at 0 K, r²SCAN run on VO2F (space group Cc, No. 9) finished: largest clamped Pockels coefficient r = 99.10 pm/V, clamped n³r in the best direction = 1374.1 pm/V, largest clamped n³r over the permittivity along the field = 45.75 pm/V